Simulation summary

biaxially strained (+3.0%) clean Si(001)-(2×1), reaction GeH4(g) → GeH3* + H* (dissociative adsorption) at the two atoms of one dimer (bare Si and bare Si), surface supercell of 2.51 nm² by r2SCAN+rVV10 => R(Ge-Si) in the transition-state geometry, new bond 3.01 Å, R(H-Si) in the transition-state geometry, new bond 1.60 Å, TS bond length of the Ge–H bond that is cleaved 1.79 Å, lower bound on the size of the imaginary frequency along the reaction coordinate at the TS 197 cm-1